Within vdW-DF2, aniline adsorbed on bare TiN(111), ending in Ti (molecular adsorption, coverage 1.08 nm⁻²) (remark: the program warned about an electronic state) is found to have a shortest C(adsorbate)-Ti(surface) bond length of 2.11 Å.